Relaxed structures from a DFT study of these cases:
- N on O's site with added H near the interface of amorphous SiO2 on amorphous InGaZnO4 (model 2)
- N on O's site near the interface of amorphous SiO2 on amorphous InGaZnO4 (model 2)

They can include metastable forms and reference structures, such as a clean host or a free molecule. Learned potentials proposed many of the starting structures, and made any amorphous part.

A periodic cell (Ga20In20NO149Si35Zn20, charge +5), relaxed in HSE06:
245
Lattice="11 0 0 0 11 0 0 0 26.7144" pbc="T T T"
O 6.843 1.258 0.049
Zn 10.594 3.177 0.151
O 3.562 8.963 0.185
In 10.939 9.188 0.178
O 7.242 3.754 0.464
Zn 5.677 10.936 0.633
O 6.589 6.763 0.876
O 6.706 9.347 0.99
Ga 2.566 10.408 1.044
O 9.569 10.54 1.025
Zn 0.217 5.735 1.174
Zn 2.578 7.525 1.23
O 9.432 2.235 1.448
Zn 2.202 2.586 1.501
O 0.686 3.892 1.639
O 9.143 5.508 1.809
O 1.397 9.069 1.75
O 4.238 10.925 1.829
O 1.62 0.79 1.938
O 3.846 6.298 1.881
O 9.895 8.208 2.174
Zn 10.469 0.834 2.369
In 8.267 9.619 2.44
In 8.375 3.607 2.451
In 5.492 7.059 2.744
O 1.16 6.568 2.774
Ga 9.107 6.789 3.142
O 6.731 2.187 3.161
O 2.757 3.412 3.19
O 6.299 4.232 3.225
N 5.918 3.075 3.414
O 7.425 7.571 3.426
Ga 0.473 8.239 3.374
In 2.788 5.484 3.482
Ga 4.768 10.373 3.515
O 8.992 0.047 3.731
In 0.459 3.567 3.733
Zn 1.885 0.413 3.855
O 6.554 10.243 3.896
O 4.402 8.649 4.018
O 0.356 1.581 4.114
O 9.461 3.893 4.224
Zn 4.095 2.577 4.281
O 3.765 0.636 4.447
O 0.833 9.773 4.422
O 4.456 6.233 4.507
O 10.189 7.219 4.555
Ga 7.572 0.258 5.14
Zn 10.349 0.237 5.154
Zn 7.073 8.383 5.163
O 1.43 4.748 5.256
O 1.829 7.613 5.544
Ga 3.659 7.858 5.597
O 4.243 3.806 5.793
Ga 5.282 5.368 5.914
O 8.873 1.305 6.047
O 8.179 9.626 6.059
O 6.146 1.11 6.155
In 0.179 6.4 6.23
In 9.253 3.336 6.298
O 6.863 4.396 6.271
O 6.484 6.944 6.283
Ga 1.297 9.356 6.252
Ga 2.506 3.78 6.454
In 4.185 0.493 6.571
O 2.552 1.918 6.593
O 3.231 9.568 6.63
O 9.488 5.303 6.841
O 0.421 10.95 6.784
O 4.084 6.599 7.052
Ga 7.772 5.855 7.159
Zn 6.304 2.786 7.271
O 10.905 8.455 7.334
O 0.074 3.072 7.406
Ga 0.986 1.478 7.542
Ga 9.08 8.957 7.529
Zn 8.479 0.819 7.9
O 8.123 2.676 8.181
O 2.63 4.312 8.2
Zn 5.697 7.181 8.225
O 8.426 7.374 8.174
O 0.935 6.19 8.252
Ga 2.846 6.233 8.457
O 4.366 0.608 8.634
O 8.593 10.203 8.788
O 5.365 3.13 8.934
Zn 0.423 4.402 8.88
O 6.881 5.619 8.891
Zn 3.317 2.611 8.975
O 2.472 8.04 9.083
O 5.592 8.819 9.078
O 1.685 1.488 9.22
Ga 0.582 8.074 9.165
In 3.72 9.701 9.223
O 4.214 6.06 9.805
Ga 8.777 6.356 9.763
Ga 5.584 4.693 9.911
Ga 8.581 2.907 9.96
O 0.515 9.779 10.043
O 9.892 1.591 10.086
O 9.417 4.58 10.162
O 10.295 7.357 10.233
Zn 9.786 10.594 10.307
In 5.28 1.419 10.476
Ga 0.612 1.954 10.611
In 6.941 8.96 10.617
O 0.983 3.802 10.832
O 3.8 2.813 10.883
O 7.293 2.256 11.115
O 3.552 10.579 11.104
O 7.876 7.128 11.175
O 6.107 10.749 11.323
Ga 3.945 6.957 11.449
O 5.93 4.856 11.691
O 8.645 9.763 11.665
In 1.62 10.136 11.74
Ga 2.658 3.865 11.766
Zn 10.494 4.682 11.989
O 5.431 7.95 12.047
O 0.873 1.091 12.167
O 2.763 8.199 12.156
O 3.071 5.591 12.333
In 9.687 7.978 12.302
In 7.487 0.413 12.672
Zn 6.829 3.447 12.699
O 10.832 6.335 12.767
In 6.803 6.383 12.882
In 4.343 9.668 12.901
Zn 1.504 7.042 13.201
O 0.381 9.04 13.255
O 2.475 3.379 13.493
O 8.075 4.724 13.527
O 6.104 1.932 13.562
O 10.307 3.479 13.618
O 9.041 0.747 13.839
O 2.484 10.417 13.789
O 8.25 7.553 13.859
In 0.848 2.09 13.994
O 5.721 10.552 14.138
In 3.422 4.976 14.402
O 5.262 6.142 14.383
Si 1.158 9.818 14.487
Si 9.148 4.099 14.612
Si 5.6 1.032 14.835
O 0.183 0.032 14.97
O 2.173 6.489 15.07
Si 9.536 10.984 15.151
O 4.115 1.436 15.306
O 8.927 9.518 15.296
O 8.286 3.007 15.419
Si 8.186 8.101 15.39
O 4.04 8.194 15.551
O 9.813 5.043 15.749
Si 5.293 7.163 15.686
O 6.603 8.066 15.748
O 1.451 8.882 15.743
O 1.615 2.394 15.8
O 6.618 1.149 16.083
Si 2.543 7.743 16.062
Si 3.126 2.312 16.235
O 3.848 3.884 16.205
O 9.222 0.795 16.49
Si 8.012 1.857 16.519
O 8.908 7.28 16.543
O 5.042 6.149 16.913
Si 9.372 5.845 17.103
Si 4.628 4.687 17.459
O 2.59 7.504 17.628
O 3.141 1.84 17.753
O 5.9 3.836 17.861
O 8.16 5.092 17.853
O 8.022 2.44 18.005
O 10.521 6.114 18.19
O 0.717 0.708 18.504
Si 7.393 3.832 18.495
O 3.597 4.803 18.658
Si 1.99 1.691 18.877
Si 2.564 7.889 19.206
O 1.383 3.125 19.295
O 9.834 9.705 19.351
O 2.958 9.425 19.474
Si 10.843 6.508 19.734
O 1.107 7.497 19.744
Si 10.827 10.974 19.655
O 3.617 7.007 20.034
O 2.847 1.026 20.081
O 7.376 3.844 20.094
Si 3.757 5.418 20.158
O 9.877 1.042 20.446
O 0.116 5.115 20.524
O 9.693 7.353 20.513
Si 2.529 10.527 20.585
Si 1.24 3.964 20.663
O 5.221 5.179 20.706
Si 9.283 8.905 20.688
O 0.933 10.432 20.723
O 2.634 4.696 21.053
O 7.701 8.925 21.095
Si 6.484 4.422 21.3
O 0.92 2.883 21.824
Si 9.364 0.489 21.881
O 9.797 9.884 21.945
O 3.195 10.33 22.023
O 7.753 0.413 22.072
O 7.35 5.51 22.098
O 5.928 3.217 22.224
Si 7.25 9.875 22.346
O 5.664 9.719 22.439
O 10.018 1.433 23.019
Si 4.41 10.513 23.029
Si 0.426 2.206 23.167
O 4.877 1.025 23.331
O 9.532 4.85 23.37
Si 8.201 5.795 23.408
Si 5.319 2.549 23.524
O 8.881 7.269 23.499
O 1.441 1.157 23.916
O 7.806 9.563 23.879
O 3.957 3.274 24.11
O 0.908 5.916 24.244
O 0.391 3.38 24.303
Si 10.72 4.83 24.418
Si 8.84 8.506 24.514
O 3.938 9.877 24.455
O 6.431 2.724 24.712
O 7.324 5.521 24.717
O 3.151 7.3 24.871
O 10.25 9.041 25.031
Si 2.039 6.234 25.346
Si 4.01 8.578 25.382
Si 1.231 1.079 25.511
O 5.583 8.196 25.525
Si 3.446 3.398 25.613
O 2.75 4.836 25.863
O 10.736 1.475 25.993
O 10.137 4.902 25.992
O 8.169 7.934 25.972
O 2.336 2.245 26.162
O 1.578 10.645 26.172
Si 6.302 2.755 26.311
O 4.702 3.051 26.64
In 8.087 5.564 26.55
O 1.236 6.876 26.635
Zn 8.85 0.979 26.688
Si 6.696 8.082 26.656

A periodic cell (Ga20In20NO149Si35Zn20, charge +5), relaxed in HSE06:
245
Lattice="11 0 0 0 11 0 0 0 26.7144" pbc="T T T"
O 1.337 6.769 0.031
O 3.442 8.931 0.148
Zn 8.702 1.094 0.196
Zn 10.515 3.255 0.348
O 6.867 3.639 0.262
In 10.751 9.234 0.343
Zn 5.527 10.91 0.694
O 6.741 6.699 0.771
O 6.565 9.309 0.834
Ga 2.487 10.324 1.126
Zn 0.471 5.734 1.421
Zn 2.778 7.464 1.352
O 9.455 10.772 1.418
Zn 2.347 2.591 1.483
N 6.699 3.447 1.562
O 9.456 8.178 1.634
O 9.201 2.478 1.655
O 0.783 3.833 1.731
O 4.131 6.136 1.804
O 1.655 0.838 1.94
O 5.859 2.695 1.914
O 9.341 5.562 1.899
O 1.264 9.07 1.872
O 4.161 10.82 1.913
Zn 10.656 1.117 2.226
In 8.006 9.567 2.346
In 5.931 6.545 2.665
O 1.559 6.575 2.854
In 8.512 3.907 3.008
Ga 9.296 7.059 3.081
O 2.983 3.341 3.182
In 3.178 5.423 3.51
O 7.537 7.762 3.501
O 6.645 10.583 3.626
O 6.834 4.947 3.684
Ga 1.232 8.313 3.718
O 3.331 8.743 3.66
Ga 4.646 10.117 3.667
Zn 1.928 0.452 3.88
In 0.789 3.625 3.871
O 0.354 1.646 4.02
Zn 4.241 2.407 4.373
O 10.503 7.413 4.368
O 3.768 0.568 4.489
O 9.888 4.149 4.465
O 4.715 6.477 4.493
O 0.743 10.032 4.661
Zn 10.339 0.417 5.142
Ga 7.333 0.257 5.315
O 8.739 1.438 5.266
O 1.762 4.894 5.266
Ga 5.974 5.161 5.344
Zn 6.859 8.368 5.325
Ga 3.748 7.92 5.433
O 4.547 3.948 5.475
O 5.085 9.312 5.488
O 1.811 7.871 5.573
O 8.168 9.662 5.989
O 6.013 1.252 6.096
In 0.277 6.491 6.196
In 9.302 3.383 6.342
O 6.597 6.703 6.339
O 2.697 2.09 6.427
Ga 2.925 3.961 6.406
O 7.264 4.202 6.368
Ga 1.114 9.561 6.487
In 4.233 0.293 6.605
O 0.086 0.297 6.976
O 9.662 5.433 6.971
O 3.918 6.969 7.045
Ga 7.903 5.817 7.336
O 2.718 10.008 7.273
Zn 6.513 2.658 7.391
O 0.121 3.18 7.424
O 10.848 8.516 7.42
Ga 1.199 1.699 7.458
Ga 8.985 8.981 7.58
Zn 5.57 7.381 7.97
Zn 9.494 0.833 8.097
O 8.391 2.429 8.101
O 2.929 4.376 8.149
O 1.069 6.26 8.24
O 8.264 7.468 8.296
Ga 2.986 6.264 8.467
O 4.523 0.689 8.644
O 8.672 10.265 8.805
Zn 0.305 4.541 8.894
Zn 3.514 2.636 8.959
O 5.561 3.154 8.972
O 5.556 8.902 9.031
O 1.852 1.537 9.136
O 7.339 5.278 9.053
In 3.644 9.801 9.236
Ga 0.658 7.962 9.281
O 2.606 7.844 9.591
O 4.522 6.12 9.674
Ga 8.706 2.855 9.915
Ga 5.769 4.729 9.936
Ga 8.783 6.281 9.859
O 10.057 1.511 10.001
O 0.579 9.698 10.062
O 9.617 4.486 10.182
O 10.312 7.255 10.269
Zn 9.831 10.463 10.392
In 5.456 1.442 10.452
Ga 0.778 1.955 10.543
In 6.897 8.913 10.593
O 1.111 3.797 10.793
O 3.905 2.766 10.878
O 7.452 2.22 11.1
O 3.526 10.573 11.133
Ga 3.826 7.116 11.232
O 7.885 7.107 11.237
O 6.123 10.727 11.354
Ga 2.793 3.896 11.697
O 5.999 4.784 11.739
O 8.64 9.695 11.694
In 1.625 10.1 11.806
Zn 10.64 4.643 12.007
O 5.395 7.963 11.961
O 0.902 1.09 12.12
O 3.138 5.651 12.182
O 2.785 8.247 12.338
In 9.664 7.921 12.383
In 7.509 0.324 12.719
Zn 6.971 3.403 12.699
O 10.865 6.315 12.808
In 6.749 6.374 12.885
In 4.357 9.68 12.911
Zn 1.523 7.05 13.232
O 0.346 9.062 13.302
O 2.543 3.434 13.435
O 6.166 1.909 13.546
O 8.128 4.731 13.544
O 10.366 3.464 13.623
O 2.462 10.474 13.845
O 9.058 0.732 13.867
In 0.935 2.085 13.937
O 8.2 7.54 13.908
O 5.729 10.547 14.172
In 3.487 5.016 14.326
O 5.285 6.179 14.433
Si 1.151 9.831 14.53
Si 9.202 4.092 14.61
Si 5.626 1.05 14.831
O 0.187 0.038 15.038
O 2.208 6.469 15.057
Si 9.545 10.985 15.191
O 4.143 1.479 15.287
O 8.924 9.518 15.317
O 8.345 2.999 15.428
Si 8.188 8.101 15.434
O 4.047 8.196 15.634
O 1.639 2.422 15.755
O 9.854 5.037 15.756
Si 5.308 7.179 15.756
O 6.619 8.076 15.849
O 1.453 8.856 15.759
O 6.623 1.185 16.094
Si 2.541 7.713 16.068
Si 3.143 2.343 16.215
O 3.851 3.913 16.198
O 9.205 0.778 16.538
Si 8.024 1.872 16.536
O 8.966 7.286 16.559
O 5.062 6.15 16.97
Si 9.371 5.825 17.096
Si 4.61 4.687 17.473
O 2.525 7.4 17.625
O 3.121 1.842 17.73
O 8.1 5.112 17.788
O 5.862 3.817 17.911
O 8.019 2.471 18.022
O 10.486 6.007 18.235
O 0.691 0.685 18.461
Si 7.372 3.861 18.491
O 3.571 4.796 18.67
Si 1.971 1.657 18.849
Si 2.48 7.842 19.18
O 1.368 3.081 19.308
O 9.796 9.651 19.288
O 2.864 9.389 19.386
Si 10.768 10.944 19.583
O 1.023 7.487 19.737
Si 10.805 6.444 19.761
O 2.817 0.959 20.052
O 7.395 3.948 20.098
O 3.506 6.992 20.069
Si 3.73 5.413 20.165
O 9.791 1.005 20.352
O 9.639 7.298 20.513
Si 2.447 10.461 20.525
O 0.141 5.077 20.58
Si 9.232 8.859 20.622
Si 1.25 3.902 20.688
O 5.23 5.303 20.679
O 0.853 10.418 20.68
O 7.639 8.87 20.995
O 2.664 4.611 21.074
Si 6.422 4.441 21.279
Si 9.253 0.467 21.781
O 0.927 2.787 21.83
O 7.638 0.366 21.947
O 9.708 9.865 21.879
O 5.702 3.167 21.993
O 3.081 10.156 21.963
Si 7.17 9.819 22.235
O 7.223 5.383 22.3
O 5.588 9.619 22.363
O 9.87 1.445 22.917
Si 4.31 10.383 22.938
O 4.714 0.932 23.122
Si 0.318 2.119 23.136
Si 5.083 2.468 23.263
O 9.552 4.804 23.337
Si 8.213 5.72 23.498
O 8.877 7.22 23.526
O 7.749 9.529 23.759
O 3.712 3.14 23.898
O 1.165 0.989 23.979
O 0.363 3.292 24.276
O 0.864 5.884 24.267
O 6.239 2.651 24.437
Si 10.724 4.753 24.402
Si 8.806 8.539 24.448
O 3.892 9.825 24.416
O 3.043 7.267 24.816
O 7.52 5.393 24.911
O 10.129 9.145 25.121
Si 3.211 3.266 25.408
Si 1.997 6.183 25.373
Si 3.897 8.526 25.351
O 5.438 8.025 25.486
Si 0.998 1.021 25.582
O 2.72 4.75 25.764
O 8.066 7.96 25.846
Si 6.02 2.496 25.984
O 10.202 4.835 25.989
O 2.121 2.202 26.098
O 10.552 1.511 26.183
O 1.363 10.617 26.3
O 4.478 2.784 26.374
O 6.717 1.137 26.549
Si 6.608 8.025 26.547
In 8.467 5.854 26.619

A periodic cell (Ga20In20NO149Si35Zn20, charge +4, net moment 1 μB), relaxed in HSE06:
245
Lattice="11 0 0 0 11 0 0 0 26.7144" pbc="T T T"
O 1.305 6.778 0.023
O 3.417 8.915 0.143
Zn 8.693 1.124 0.235
Zn 10.527 3.248 0.325
In 10.748 9.213 0.35
O 6.824 3.687 0.413
O 6.713 6.726 0.789
O 6.606 9.348 0.825
Zn 5.588 10.988 0.79
Ga 2.498 10.324 1.119
Zn 2.738 7.468 1.34
Zn 2.343 2.625 1.43
Zn 0.373 5.772 1.399
O 9.479 10.761 1.397
O 9.281 2.451 1.659
O 0.777 3.878 1.686
O 9.51 8.187 1.716
N 6.568 3.465 1.839
O 4.106 6.17 1.812
O 1.697 0.854 1.932
O 9.277 5.541 1.883
O 1.27 9.082 1.869
O 4.177 10.757 1.926
O 5.704 2.588 2.115
Zn 10.701 1.085 2.202
In 8.036 9.569 2.353
In 5.916 6.508 2.678
O 1.504 6.588 2.84
In 8.451 3.855 2.965
O 2.933 3.363 3.132
Ga 9.244 7.015 3.103
In 3.125 5.432 3.48
O 7.509 7.781 3.484
O 6.686 10.598 3.635
Ga 1.219 8.321 3.711
O 3.293 8.763 3.693
Ga 4.654 10.112 3.684
In 0.743 3.624 3.809
O 6.946 5.086 3.792
Zn 1.993 0.513 3.89
Zn 4.498 2.455 3.914
O 0.373 1.636 4.011
O 3.861 0.661 4.425
O 9.84 4.109 4.439
O 10.462 7.37 4.397
O 4.665 6.438 4.515
O 0.775 10.04 4.657
Zn 10.376 0.41 5.134
O 1.752 4.846 5.233
Ga 7.352 0.209 5.339
O 8.764 1.393 5.337
O 4.6 3.833 5.336
Zn 6.868 8.338 5.298
Ga 5.956 5.14 5.359
Ga 3.738 7.923 5.418
O 5.107 9.29 5.446
O 1.79 7.843 5.574
O 8.191 9.61 5.991
O 6.074 1.179 6.189
In 0.28 6.443 6.172
In 9.272 3.354 6.317
Ga 2.982 3.851 6.262
O 2.641 2.02 6.416
O 7.241 4.184 6.413
O 6.592 6.69 6.355
Ga 1.125 9.536 6.475
In 4.19 0.406 6.552
O 0.074 0.261 6.996
O 9.669 5.393 7.021
O 3.919 7.041 7.061
O 2.739 10.018 7.219
Ga 7.892 5.79 7.348
Zn 6.515 2.619 7.424
O 0.075 3.143 7.427
O 10.871 8.494 7.44
Ga 1.167 1.679 7.476
Ga 9.008 8.957 7.574
Zn 5.592 7.432 7.923
O 3.052 4.354 7.991
Zn 9.459 0.818 8.069
O 8.385 2.422 8.129
O 1.088 6.21 8.229
O 8.279 7.45 8.297
Ga 2.999 6.216 8.417
O 4.481 0.71 8.626
Zn 0.166 4.562 8.819
O 8.669 10.24 8.803
Zn 3.497 2.673 8.936
O 5.589 3.121 9.02
O 5.554 8.9 9.045
O 1.84 1.561 9.149
O 7.307 5.3 9.075
In 3.635 9.8 9.177
Ga 0.671 7.939 9.268
O 2.608 7.841 9.563
O 4.463 6.067 9.691
Ga 8.691 2.829 9.935
Ga 5.748 4.719 9.948
Ga 8.77 6.288 9.858
O 10.05 1.5 10.013
O 0.585 9.68 10.063
O 9.585 4.477 10.188
O 10.33 7.223 10.266
Zn 9.848 10.46 10.367
In 5.38 1.416 10.456
Ga 0.762 1.984 10.545
In 6.912 8.927 10.582
O 1.09 3.819 10.809
O 3.878 2.806 10.864
O 7.452 2.195 11.141
O 3.538 10.594 11.087
Ga 3.804 7.125 11.197
O 7.898 7.126 11.244
O 6.113 10.727 11.364
Ga 2.766 3.925 11.699
O 8.649 9.713 11.68
O 5.988 4.795 11.753
In 1.639 10.122 11.784
O 5.391 7.957 11.935
Zn 10.637 4.669 11.996
O 0.909 1.106 12.118
O 3.111 5.68 12.197
O 2.788 8.272 12.313
In 9.67 7.936 12.377
In 7.54 0.39 12.658
Zn 6.951 3.417 12.71
O 10.862 6.329 12.828
In 6.742 6.395 12.876
In 4.38 9.694 12.862
Zn 1.532 7.068 13.216
O 0.355 9.075 13.292
O 2.55 3.448 13.44
O 6.162 1.908 13.546
O 10.358 3.476 13.618
O 8.116 4.744 13.556
O 2.472 10.489 13.822
O 9.06 0.729 13.864
In 0.933 2.103 13.929
O 8.198 7.554 13.904
O 5.71 10.538 14.171
In 3.487 5.041 14.32
O 5.285 6.202 14.436
Si 1.165 9.847 14.513
Si 9.195 4.097 14.608
Si 5.623 1.036 14.822
O 0.196 0.051 15.026
O 2.212 6.494 15.06
Si 9.555 10.983 15.183
O 4.145 1.485 15.283
O 8.952 9.511 15.329
O 8.338 2.998 15.421
Si 8.192 8.105 15.432
O 1.638 2.436 15.748
O 4.053 8.213 15.657
O 9.853 5.027 15.765
Si 5.312 7.195 15.762
O 1.466 8.884 15.752
O 6.625 8.091 15.855
O 6.624 1.172 16.085
Si 2.543 7.736 16.074
Si 3.145 2.355 16.2
O 3.859 3.924 16.183
O 9.21 0.78 16.527
Si 8.022 1.864 16.523
O 8.954 7.274 16.557
O 5.069 6.158 16.972
Si 9.378 5.823 17.103
Si 4.617 4.691 17.463
O 2.516 7.429 17.633
O 3.12 1.856 17.716
O 8.124 5.101 17.818
O 5.871 3.823 17.895
O 8.016 2.458 18.011
O 10.504 6.032 18.227
O 0.698 0.679 18.457
Si 7.376 3.846 18.494
O 3.568 4.787 18.653
Si 1.973 1.661 18.835
Si 2.501 7.842 19.199
O 1.357 3.08 19.296
O 9.818 9.646 19.295
O 2.89 9.385 19.426
Si 10.784 10.943 19.591
Si 10.815 6.445 19.763
O 1.052 7.466 19.768
O 2.833 0.973 20.03
O 7.386 3.899 20.099
O 3.545 6.978 20.053
Si 3.729 5.392 20.154
O 9.8 1.002 20.351
O 9.652 7.302 20.512
Si 2.473 10.486 20.54
O 0.119 5.064 20.568
Si 9.245 8.862 20.633
Si 1.234 3.895 20.681
O 5.215 5.226 20.677
O 0.878 10.432 20.686
O 7.654 8.87 21.006
O 2.641 4.617 21.057
Si 6.437 4.419 21.292
Si 9.264 0.468 21.785
O 0.923 2.781 21.821
O 9.729 9.87 21.879
O 7.651 0.36 21.95
O 3.118 10.24 21.98
O 5.784 3.164 22.087
O 7.25 5.439 22.222
Si 7.183 9.815 22.255
O 5.599 9.625 22.372
O 9.871 1.453 22.914
Si 4.344 10.411 22.974
Si 0.318 2.128 23.141
O 4.801 0.938 23.213
O 9.525 4.803 23.328
Si 5.155 2.482 23.369
Si 8.198 5.738 23.467
O 8.881 7.223 23.517
O 7.767 9.523 23.77
O 3.751 3.147 23.93
O 1.173 0.998 23.969
O 0.349 3.308 24.265
O 0.832 5.887 24.281
Si 10.686 4.758 24.408
O 3.885 9.812 24.416
Si 8.807 8.518 24.477
O 6.26 2.709 24.566
O 7.432 5.399 24.834
O 3.043 7.256 24.819
O 10.136 9.129 25.127
Si 3.231 3.275 25.435
Si 1.978 6.185 25.375
Si 3.899 8.517 25.359
O 5.444 8.041 25.501
Si 1.001 1.017 25.576
O 2.703 4.754 25.764
O 8.07 7.922 25.853
O 10.121 4.82 25.975
O 2.118 2.208 26.081
Si 6.047 2.584 26.133
O 10.554 1.507 26.156
O 1.37 10.618 26.295
O 4.46 2.802 26.438
O 6.735 1.179 26.61
In 8.274 5.646 26.626
Si 6.624 8.05 26.56

A periodic cell (Ga20HIn20NO149Si35Zn20, charge +1, net moment 1 μB), relaxed in r2SCAN:
246
Lattice="11 0 0 0 11 0 0 0 26.7144" pbc="T T T"
In 8.397 5.862 0.053
In 0.047 9.04 0.085
Zn 9.061 1.137 0.183
O 3.525 9.012 0.163
O 7.291 3.992 0.419
Zn 10.741 3.551 0.533
O 6.729 7.023 0.764
O 6.876 9.63 0.987
Ga 2.653 10.491 1.099
O 9.805 10.576 1.099
Zn 2.682 7.52 1.228
O 9.76 7.815 1.308
Zn 6.133 0.488 1.376
Zn 2.41 2.575 1.647
O 3.949 6.156 1.676
O 9.637 2.428 1.775
O 1.472 9.191 1.818
O 4.318 10.964 1.832
O 1.061 4.087 1.954
O 9.084 5.29 2.058
O 1.76 0.85 2.163
Zn 10.75 0.775 2.32
Zn 10.71 6.536 2.349
In 8.518 9.193 2.32
In 7.871 3.379 2.435
In 5.723 6.564 2.542
N 6.501 1.828 2.904
O 1.496 6.827 2.92
O 3.435 3.227 3.099
In 2.809 5.196 3.173
H 7.157 1.253 3.428
O 7.485 7.512 3.448
Ga 4.601 10.187 3.483
O 6.734 4.974 3.606
Ga 1.642 8.583 3.617
In 0.021 3.61 3.679
O 3.541 8.692 3.735
O 8.946 10.657 3.746
Ga 8.495 5.863 3.807
Zn 4.901 2.296 3.917
O 6.382 10.004 3.889
O 0.203 1.625 4.121
Zn 2.036 0.888 4.261
O 9.118 3.958 4.37
O 4.421 6.164 4.413
O 10.071 6.617 4.403
O 3.958 0.544 4.571
O 0.959 10.022 4.623
O 1.515 4.603 5.049
Zn 10.29 0.158 5.079
Zn 6.745 8.312 5.107
Ga 7.541 10.918 5.07
Ga 5.722 5.021 5.285
Ga 3.679 7.62 5.449
O 1.755 7.746 5.533
O 4.612 3.495 5.605
O 8.787 1.15 5.877
O 4.998 8.882 6.012
Ga 2.767 3.564 6.064
In 0.24 6.269 6.109
O 8.098 9.373 6.083
O 2.293 1.772 6.201
O 6.558 6.587 6.16
O 6.324 0.778 6.396
In 9.056 3.207 6.388
O 7.067 4.126 6.361
Ga 1.102 9.422 6.463
In 4.379 10.931 6.55
O 0.015 10.935 6.908
O 3.909 6.601 7.031
O 9.537 5.256 7.106
Zn 6.102 2.659 7.234
Ga 7.717 5.702 7.323
O 2.688 9.836 7.28
Ga 0.898 1.461 7.414
O 10.867 2.974 7.442
O 10.824 8.296 7.418
Zn 5.49 7.633 7.563
Ga 8.999 8.794 7.562
Zn 7.975 0.532 7.666
O 2.782 4.053 7.838
O 8.018 2.384 8.191
O 1.031 6.062 8.186
O 8.162 7.343 8.311
Ga 2.921 5.876 8.363
O 4.398 0.591 8.579
Zn 10.975 4.469 8.686
Zn 3.333 2.477 8.84
O 8.408 10.067 8.806
O 5.375 3.026 8.979
O 1.668 1.401 9.082
O 7.159 5.201 9.069
O 5.388 8.729 9.058
Ga 0.633 7.801 9.221
In 3.493 9.689 9.203
O 2.541 7.718 9.556
O 4.13 5.714 9.802
Ga 8.678 6.171 9.806
Ga 8.59 2.729 9.892
Ga 5.619 4.603 9.921
O 0.504 9.569 10.023
O 9.94 1.488 10.136
Zn 9.822 10.535 10.104
O 9.477 4.397 10.175
O 10.277 7.091 10.217
In 5.228 1.309 10.448
In 6.951 8.899 10.377
Ga 0.676 1.974 10.502
O 3.671 2.648 10.815
O 1.023 3.799 10.799
O 7.324 2.136 11.12
Ga 3.673 7.064 11.124
O 3.485 10.597 11.074
O 7.85 7.095 11.179
O 6.07 10.614 11.325
O 8.682 9.717 11.548
Ga 2.715 3.914 11.644
O 5.881 4.717 11.745
In 1.554 10.108 11.744
Zn 10.576 4.664 11.922
O 5.292 7.859 11.851
O 0.89 1.095 12.087
O 2.963 5.676 12.232
In 9.639 7.931 12.255
O 2.702 8.262 12.278
In 7.58 0.378 12.493
Zn 6.906 3.38 12.691
O 10.78 6.301 12.83
In 6.674 6.383 12.779
In 4.364 9.626 12.797
Zn 1.461 7.04 13.182
O 0.289 9.064 13.286
O 2.587 3.394 13.405
O 6.145 1.84 13.494
O 8.078 4.733 13.507
O 10.342 3.473 13.602
O 9.003 0.76 13.824
O 8.15 7.567 13.821
O 2.43 10.485 13.796
In 0.938 2.092 13.887
O 5.622 10.477 14.184
In 3.449 5.051 14.266
O 5.264 6.2 14.395
Si 1.121 9.849 14.479
Si 9.171 4.109 14.569
Si 5.598 0.991 14.775
O 0.159 0.069 14.991
Si 9.514 0.006 15.13
O 2.16 6.49 15.068
O 4.135 1.508 15.25
Si 8.157 8.118 15.344
O 8.921 9.527 15.283
O 8.29 3.039 15.413
O 4.017 8.23 15.568
O 1.63 2.477 15.726
O 9.843 5.041 15.733
Si 5.288 7.224 15.691
O 1.419 8.899 15.739
O 6.592 8.132 15.787
Si 2.517 7.759 16.036
O 6.595 1.164 16.053
Si 3.15 2.405 16.15
O 3.87 3.975 16.152
O 9.184 0.805 16.483
Si 7.983 1.88 16.494
O 8.899 7.281 16.488
O 5.074 6.218 16.939
Si 9.388 5.862 17.065
Si 4.636 4.744 17.429
O 2.564 7.518 17.613
O 3.157 1.962 17.686
O 8.188 5.11 17.845
O 5.901 3.886 17.861
O 7.987 2.46 17.996
O 10.531 6.162 18.168
O 0.746 0.8 18.424
Si 7.394 3.869 18.5
O 3.621 4.852 18.65
Si 2.015 1.786 18.812
Si 2.565 7.943 19.178
O 1.402 3.204 19.282
O 9.857 9.797 19.278
O 2.985 9.481 19.422
Si 10.857 0.065 19.582
Si 10.848 6.568 19.716
O 1.107 7.573 19.737
O 2.891 1.096 19.99
O 3.621 7.07 20.01
O 7.396 3.934 20.106
Si 3.803 5.483 20.145
O 9.943 1.158 20.377
O 0.153 5.183 20.519
O 9.684 7.441 20.451
Si 2.565 10.607 20.523
Si 9.292 9.007 20.628
O 0.968 10.508 20.636
Si 1.278 4.019 20.677
O 5.286 5.314 20.684
O 2.684 4.751 21.044
O 7.704 9.068 21.004
Si 6.506 4.505 21.339
Si 9.407 0.61 21.815
O 0.996 2.907 21.816
O 7.783 0.568 21.908
O 9.834 9.998 21.857
O 3.213 10.449 21.964
O 5.839 3.286 22.164
O 7.358 5.51 22.246
Si 7.255 10.044 22.255
O 5.67 9.881 22.368
O 10.06 1.525 22.972
Si 4.401 10.622 23.023
Si 0.474 2.289 23.203
O 4.856 1.136 23.332
O 9.646 5.057 23.389
O 8.838 7.468 23.395
Si 5.304 2.663 23.534
Si 8.277 5.939 23.505
O 7.873 9.796 23.745
O 1.424 1.248 24.034
O 3.961 3.396 24.139
O 0.451 3.497 24.265
O 1.003 6.018 24.258
Si 8.892 8.727 24.416
O 3.869 9.951 24.388
Si 10.803 4.946 24.484
O 6.489 2.88 24.631
O 3.298 7.357 24.816
O 7.557 5.701 24.902
O 10.332 9.233 24.883
Si 2.115 6.39 25.375
Si 4.039 8.698 25.382
O 5.636 8.468 25.499
Si 1.269 1.269 25.657
Si 3.522 3.542 25.683
O 8.19 8.263 25.84
O 2.804 4.972 25.908
O 10.249 4.985 26.035
O 10.846 1.812 26.218
O 2.436 2.383 26.252
Si 6.45 2.921 26.25
O 1.599 10.821 26.287
O 4.837 3.17 26.606
O 1.336 7.157 26.573
Si 6.774 8.412 26.614
O 7.101 1.467 26.699
